Calculations on N on O's site in amorphous InGaZnO4 of low density (4.75 g/cm³) (at an O site originally bonded to Ga at 1.83 Å, Ga at 1.85 Å, Zn at 1.90 Å) with HSE06 (remark: a learned potential made the glass; not checked against measurements, and a related check on crystals missed; a single hole may be bound too weakly; one site in one model) yield a transition level below conduction band (0/-1) of 0.33 eV and a transition level above valence band (0/-1) of 2.27 eV.

With PBEsol, we obtain for randomly placed Rh vacancies in Rh2Si (space group Pnma) (6.2 per 100 lattice sites, or 9% of the Rh sites) (remark: the perfect host distorts too) a shortest distance from Si to the nearest Si of 3.14 Å, a shortest distance from Si to the nearest Rh of 2.27 Å and a shortest distance from Rh to the nearest Rh of 2.62 Å.

With DD-r²SCAN, we obtain for interstitial O adjacent to interstitial O (O_i–O_i) in ferroelectric orthorhombic hafnium oxide (in its lowest form at each charge) (remark: not checked against measurements) a relaxation volume (charge 0) of 12.3 Å³, a slope of the formation energy with tensile biaxial strain in the (001) plane (charge 0) of -120 meV/% and a slope of the formation energy with tensile strain under uniaxial stress along [100] (charge 0) of -66 meV/%.

Calculations on the reaction Ge-O + HF → Ge-F + H-O of one molecule with one Ge-O bond in a-GeO2 (at one 1.76 Å bond picked as typical, with the attacked Ge bonded to O at 1.75, O at 1.76, O at 1.77 and O at 1.77 Å, and the leaving O to 2 Ge at an angle of 126° to the bond, in the product) with r²SCAN+rVV10 (remark: a learned potential made the glass; the attacked bond doesn't fully break) yield a distance from the attacked Ge to the leaving O of 2.12 Å, a distance from the attacked Ge to the molecule's F of 1.77 Å, a distance from the molecule's F to the transferred H of 2.56 Å and a distance from the leaving O to the transferred H of 1.00 Å.

With HSE06, we obtain for La on C's site in C (space group Fd-3m) (remark: not converged with the cell's size; not checked against measurements) a zero phonon line (hole capture at charge -1) of 2.75 eV, a relaxation energy (hole capture at charge -1) of 0.38 eV, a mean phonon energy (hole capture at charge -1) of 62 meV, a lower bound on the Huang Rhys factor (hole capture at charge -1) of 6.2, a classical barrier to nonradiative capture (hole capture at charge -1) of 3.71 eV and an emission peak if radiative (hole capture at charge -1) of 2.37 eV.

With r²SCAN+SOC + Boltzmann transport with a constant mean free path, we obtain for CaCu5-type YCu5 (space group P6/mmm) (r2SCAN structure) (remark: the same calculation in r2SCAN missed its lab check; so anisotropic that a polycrystal's value can lie far from the mean) an apparent carrier density from the size of the mean Hall coefficient at 295 K of 3.70 ×10²² cm⁻³ and a Hall mobility at 295 K per nm of mean free path of 1.74 cm²/(V s).

With HSE06 on r²SCAN geometries, we obtain for a Ga atom (bonded to 4 O at 1.79 to 1.89 Å) in a-In–Ga–Zn–O with cation ratio In:Ga:Zn = 1:2:1 (defect-free, quenched sample 3) (remark: such values missed their lab check; a learned potential made the glass) a quadrupole coupling C_Q of ⁷¹Ga of 20.1 MHz.

Calculations on a vacancy of Al in theta-Al2O3 (space group C2/m) (charge 0, spin 3/2, on the Al site with 4 O at a mean 1.77 Å, about C2 symmetry, nucleus: Al with 4 O at 1.75 to 1.79 Å, 3.4 Å from the atom with the most spin, mean of 2 alike) with r²SCAN on HSE06 geometries (remark: the ground state is unsure) yield a quadrupole coupling eQVzz/h of ²⁷Al of -7.25 MHz and a net spin on the atom (in its Voronoi cell) of -0.003 electrons.

With r²SCAN on HSE06 geometries, we obtain for an Au substitutional on Si (Au_Si) in beta-silicon nitride (charge -2, spin 1/2, about C1 symmetry, nucleus: N with 2 Si at 1.65 Å and 1 Au at 2.06 Å, 2.06 Å from the atom with the most spin) a quadrupole coupling eQVzz/h of ¹⁴N of -1.20 MHz and a net spin on the atom (in its Voronoi cell) of 0.067 electrons.

Calculations on an As substitutional on Zn (As_Zn) in ordered Mg0.5Zn0.5O (space group Pmc2_1) (an ordered alloy, in the growth that favours it most, with chemical potentials relative to the elements of 0 eV for As and -0.97 eV for Zn) with r²SCAN with HSE06 band edges (remark: the host itself is unstable; the chemical potentials are unsure; an unsure finite-size correction; not checked against measurements) yield a formation energy with Fermi level at valence band top (charge +3) of -4.26 eV and a formation energy with Fermi level at valence band top (charge +2) of -2.34 eV.

Calculations on the reaction Ni(CH3CH(CH2)CH3)Cl* → NiCl* + CH3CH(CH2)CH3* on Al/Ni-terminated NiAl(110) with r²SCAN+rVV10//rev-vdW-DF2 (remark: the same calculation in rev-vdW-DF2 missed its lab check) yield an activation barrier from the adsorbed reactant of 0.68 eV.

Calculations on O-site N in amorphous In-Ga mixed oxide ([In]:[Ga] = 2:1) (at an O site originally bonded to In at 2.12 Å, In at 2.15 Å, In at 2.24 Å, In at 2.26 Å, Fermi level at the conduction band minimum, against ½N2 and ½O2) with HISS (remark: a learned potential made the glass; not checked against measurements, and a related check on crystals missed; one site in one model) yield a formation energy (charge +1) of 4.97 eV and a formation energy (charge -1) of 3.52 eV.

Calculations on gaseous [Sb(OtBu)3]2 with PBE0-D3(BJ) yield a shortest Sb-O distance (centre to ligand) of 1.941 Å, a longest Sb-O distance (centre to ligand) of 1.972 Å, an intrinsic atomic orbital charge on the central Sb of 1.42 e, a Bader charge on the central Sb of 1.93 e and a distance between the two central atoms of 3.954 Å.

Calculations on the Sc–Rb pair (neutral atoms, isolated) (lowest electronic state found, spin-unrestricted) with scalar-relativistic r²SCAN yield an expectation value of S² (1.2 Å apart) of 1.00, an expectation value of S² (1.3 Å apart) of 2.09, an expectation value of S² (1.4 Å apart) of 2.01, an expectation value of S² (1.5 Å apart) of 2.01, an expectation value of S² (1.6 Å apart) of 2.03 and an expectation value of S² (1.8 Å apart) of 2.04.

Calculations on the Ru-F pair (Ru on Cu's site and F on Cu's site) in copper (Cu) (space group Fm-3m) (108-site supercell) with PBEsol on rescaled r²SCAN geometries (remark: the same calculation in r2SCAN missed its lab check on indium's pairs in Cu and Ag) yield a binding energy (of the most stable configuration found, positive if they attract) of 0.029 eV.

With HSE06-D3(BJ)//r²SCAN+rVV10 with a ωB97M-V cluster correction, we obtain for the etch step (*O)2SiF2 + CF2(g) → (*O)SiF2-CF2-*O (CF2 inserting into the Si-O back bond) on amorphous SiO2 with 4.1 F per nm² (at a site with one Si that starts bonded to F at 1.56, F at 1.58, O at 1.60 and O at 1.61 Å, whose 1.61 Å bond breaks, 1.45 nm² cell) (remark: not checked against measurements; one patch of a glass that a learned potential made; one site of one small amorphous model; the surface is metastable, as it has a lower form) an adsorption energy before reaction (negative if bound) of -0.20 eV and a reaction energy (from the separated reactants to the product) of -0.45 eV.

With PBEsol with a finer k-mesh on r²SCAN+rVV10 geometries, we obtain for a wurtzite Al0.67Sc0.33N(0001) film sandwiched between two Pd(111) electrodes under short-circuit boundary conditions (8 cation planes thick, ordered alloy with zigzag chains of the rarer cation, fcc Pd strained to fit the film, abrupt single-domain model) (remark: the same calculation in r2SCAN+rVV10 missed its lab check; includes any change in the interface's bonding) a change in the electron barrier on polarization switching (pointing away from the electrode minus toward it) of 0.25 eV.

Calculations on Al on Ga's site next to interstitial Ga in beta-Ga2O3 (space group C2/m) (charge +1, on the Ga site with 4 O at 1.84 to 1.87 Å) with r²SCAN yield a Bader charge of Ga (one atom 1.3 Å from the defect's centre) of 1.39 e, a Bader charge of O (mean over 2 atoms 1.4 Å from the defect's centre) of -1.45 e, a Bader charge of O (mean over 2 atoms 2.6 Å from the defect's centre, the lower in value of 2 sorts there) of -1.44 e, a Bader charge of O (mean over 2 atoms 2.6 Å from the defect's centre, the higher in value of 2 sorts there) of -1.29 e, a Bader charge of Ga (mean over 2 atoms 3.2 Å from the defect's centre) of 1.92 e and a Bader charge of Ga (one atom 3.3 Å from the defect's centre, the lower in value of 2 sorts there) of 1.29 e.

Calculations on the reaction Si(OH)3-OSiH3 + HF + CH3COOH (aq, Si-O cleavage, SiO2 cluster model) (3 further explicit waters, etchant at 1 mol/L, its parts already together, associative path) with r²SCAN-D4/SMD//B3LYP-D4 (remark: this method missed its lab check) yield a Gibbs energy barrier at 25 °C (largest rise from the reactants or any minimum reached first) of 39.1 kJ/mol and a log10 of the Eyring rate per bond in s⁻¹ (25 °C, 1 mol/L of preassociated etchant) of 5.9.

Calculations on the reaction MoCl5 → MoCl4(NH)* + Cl* (in which its Mo-Cl bond parts, with what it took from the surface in brackets) on AlN(0001) with 0.75 ML NH2 + 0.25 ML NH3 on the surface Al atoms (1.00 nm² cell) with HSE06-D3(BJ)//r²SCAN+rVV10 (remark: not checked against measurements; other bonds change too; the polar slab has an unscreened field) yield a reaction energy (from the separated reactants to the adsorbed products, with the surface annealed) of -3.21 eV.

Calculations on the reaction HNSi(g) + e⁻ → Si⁺(g) + NH⁻(g) + e⁻ (parent molecule: iminosilylene) with B2GP-PLYP-D3(BJ)//ωB97X-D3(BJ) (remark: not checked against measurements) yield a thermochemical threshold energy at 0 K of 14.22 eV.

With r²SCAN ΔSCF on r²SCAN+rVV10 geometries, we obtain for a Si atom (bonded to 4 F, and to 2 Ru of the surface) of intact adsorbed SiF4 on bare RuAl(110) (coverage 1.00 per nm²) (remark: its lab check passed, but had no case like this; partly dissociated, with a bond stretched by over 18%; at best metastable, as a reacted form is lower) a core-level Si 2p3/2 binding energy (from the Fermi level, calibrated to one measured line) of 101.87 eV.

With rev-vdW-DF2, we obtain for a 5-layer stack of WSe2 in AbA BcB CaC AcA CbC stacking (sites lettered from the bottom, anions in capitals) (remark: not checked against measurements) a spacing between the facing atomic planes of layers 1 and 2 (from the bottom) of 3.185 Å, a spacing between the facing atomic planes of layers 2 and 3 (from the bottom) of 3.185 Å, a spacing between the facing atomic planes of layers 3 and 4 (from the bottom) of 3.178 Å and a spacing between the facing atomic planes of layers 4 and 5 (from the bottom) of 3.186 Å.

With HSE06 on r²SCAN+rVV10 geometries, we obtain for the 180° domain wall on (010) in polar orthorhombic (Pca21) ZrO2 (with the tetragonal pattern kept and the polar layers in register, at -1% biaxial strain across the polar axis) (remark: not checked against measurements) a calculated band gap (of a single domain, on the supercell's k-mesh) of 5.53 eV, a calculated band gap (with the walls, on the supercell's k-mesh) of 5.52 eV, a valence band edge relative to a single domain's of 0.04 eV and a conduction band edge relative to a single domain's of 0.03 eV.